Q: What does optPBE-vdW give for AgMg$_2$GaTe$_4$ [I-42m, No. 121]?
A: The electron band mass is 0.12 mₑ.

Task: estimate the MN15-L result for ZrSn$_2$S$_4$Se$_2$ [Cm, No. 8].
Answer: electron band mass 0.69 mₑ

Task: estimate the TPSS result for Ca$_2$Al$_4$SeS$_7$ [Pm, No. 6] (remark: doubtful).
Answer: electron band mass 0.69 mₑ

Task: estimate the r2SCAN+D3(BJ) result for AlPSiS [P3m1, No. 156].
Answer: electron band mass 0.52 mₑ

Task: estimate the GGA-PBEsol result for AgCuZnSiTe4 [I-4] (remark: doubtful).
Answer: electron band mass 0.06 mₑ

Task: estimate the LDA (VWN) result for RbCl$_2$F [P4/mmm, No. 123].
Answer: electron band mass 0.56 mₑ

Task: estimate the r²SCAN result for Pb$_3$Hg$_2$Se$_5$ [R3m, No. 160].
Answer: electron band mass 0.15 mₑ

Q: What does GGA-PBEsol give for NaLi$_2$AcP$_2$ [P-3m1, No. 164]?
A: The electron band mass is 0.41 mₑ.

Task: estimate the LDA result for KAgB$_2$O$_4$ [Cm, No. 8].
Answer: electron band mass 0.79 mₑ

Task: estimate the GGA-PBEsol result for RbCsAg$_3$AuSb$_2$ [Cm, No. 8].
Answer: electron band mass 0.31 mₑ

Task: estimate the MGGAC result for ordered Mg$_{0.2}$Cd$_{0.8}$Te [I-4m2, No. 119].
Answer: electron band mass 0.17 mₑ

Task: estimate the HSE result for Be$_2$HgZn$_3$Te$_6$ [P3m1, No. 156].
Answer: electron band mass 0.15 mₑ